Simulation summary

Q: What does DFT-r2SCAN give for Pd$_3$C (palladium carbide) in R$\bar{3}$c, No. 167?
A: The density is 10.45 g/cm³, the energy above competing phases is 170 meV/atom, the cohesive energy is 4.81 eV/atom and the states at Fermi level is 0.39 per eV per atom.

Q: What does DFT-r2SCAN give for Ca$_2$ZnO$_3$ (calcium zinc oxide) in Cmcm, No. 63?
A: The density is 3.68 g/cm³ and the cohesive energy is 4.94 eV/atom.

Task: estimate the DFT-r2SCAN result for Ti$_5$TaN$_6$ (titanium tantalum nitride) in C2/m, No. 12.
Answer: density 7.20 g/cm³, energy above competing phases 39 meV/atom, cohesive energy 6.82 eV/atom and states at Fermi level 0.43 per eV per atom

Q: What does DFT-r2SCAN give for ScZrTcRu intermetallic in F$\bar{4}$3m, No. 216?
A: The density is 8.20 g/cm³, the energy above competing phases is 88 meV/atom, the cohesive energy is 6.01 eV/atom and the states at Fermi level is 1.05 per eV per atom.